First-principles data

Compound & System & Theory & Remark & Bader effective charge of carbon in the ground state [e] & Bader charge on core-ionised C, counting the hole's positive charge [e] & Increase in the adsorbate's Bader electron population with the core hole (an overestimate of the charge transfer) \\
\hline
dried amorphous SiO$_2$ surface with strained, exposed Si and a free OH density of 1.4 nm⁻² & C atom (bonded to 3 H and S) of intact adsorbed MeSH, surface coverage 0.69 nm⁻² & r²SCAN on r²SCAN+rVV10 geometries & one small patch, and a learned potential made the glass; the surface is metastable, as it has a lower form & -0.12 & -1.12 & 0.13 \\